1. Zn2AgAuMg2 [P-6m2, hexagonal]: GGA-PBE a-axis length 4.531 Å, lattice parameter c 5.956 Å, mass density 7.593 g cm⁻³, average distance from each atom to its closest neighbor 2.729 Å, mean separation ⟨d⟩ between zinc and its 11 closest neighbors 2.897 Å
2. InAlAsP [Pmm2]: GGA-PBEsol a-axis length 4.068 Å, length of lattice vector b 4.094 Å, lattice parameter c 5.771 Å, mass density 4.280 g cm⁻³, average distance from each atom to its closest neighbor 2.451 Å, mean separation ⟨d⟩ between aluminum and its 4 closest neighbors 2.430 Å
3. SnSTe, free-standing 2D crystal, parallel bilayer, Te-on-S stacking: r²SCAN+D3(BJ) a-axis length 3.870 Å, average distance from each atom to its closest neighbor 2.726 Å, out-of-plane distance between the outermost atoms 10.34 Å, distance between the centres of the two layers 7.091 Å
4. TlLuPI, free-standing 2D crystal, parallel bilayer, Tl-on-I stacking: rev-vdW-DF2 a-axis length 4.048 Å, average distance from each atom to its closest neighbor 2.861 Å, out-of-plane distance between the outermost atoms 14.48 Å, distance between the centres of the two layers 9.274 Å
5. LiBiS2 [P4/mmm]: r²SCAN a-axis length 3.982 Å, lattice parameter c 5.425 Å, mass density 5.405 g cm⁻³, average distance from each atom to its closest neighbor 2.712 Å, mean separation ⟨d⟩ between bismuth and its 6 closest neighbors 2.781 Å
6. Zr3CN [R-3, rhombohedral]: GGA-PBEsol a-axis length 5.656 Å, lattice parameter c 15.81 Å, mass density 6.820 g cm⁻³, average distance from each atom to its closest neighbor 2.268 Å, mean separation ⟨d⟩ between zirconium and its 4 closest neighbors 2.291 Å
7. VMoS4 [P-6m2, hexagonal]: rev-vdW-DF2 a-axis length 3.164 Å, lattice parameter c 12.07 Å, mass density 4.367 g cm⁻³, average distance from each atom to its closest neighbor 2.379 Å, mean separation ⟨d⟩ between sulfur and its 3 closest neighbors 2.379 Å
8. FeBr2, free-standing 2D crystal, two monolayers in the same orientation, bromine above bromine: rev-vdW-DF2 a-axis length 3.667 Å, average distance from each atom to its closest neighbor 2.601 Å, out-of-plane distance between the outermost atoms 9.799 Å, distance between the centres of the two layers 6.774 Å
9. SnGeTe2 [Cm, monoclinic]: GGA-PBE a-axis length 7.838 Å, length of lattice vector b 4.368 Å, lattice parameter c 14.66 Å, mass density 6.028 g cm⁻³, average distance from each atom to its closest neighbor 2.934 Å, lattice parameter β (conventional cell) 101.5 deg
10. In3NPAs [P3m1, trigonal]: GGA-PBE a-axis length 4.042 Å, lattice parameter c 10.06 Å, mass density 5.417 g cm⁻³, average distance from each atom to its closest neighbor 2.397 Å, mean separation ⟨d⟩ between arsenic and its 4 closest neighbors 2.612 Å
11. BiSbTe3, free-standing 2D crystal, double layer, interlayer rotation 180°, Te–Te eclipsed across the interface: PBE+D3(BJ) a-axis length 4.290 Å, average distance from each atom to its closest neighbor 3.052 Å, out-of-plane distance between the outermost atoms 18.77 Å, distance between the centres of the two layers 11.27 Å
12. Nb2TaN3 [Cm, monoclinic]: GGA-PBE a-axis length 7.720 Å, length of lattice vector b 2.957 Å, lattice parameter c 5.880 Å, mass density 10.35 g cm⁻³, average distance from each atom to its closest neighbor 2.230 Å, lattice parameter β (conventional cell) 102.1 deg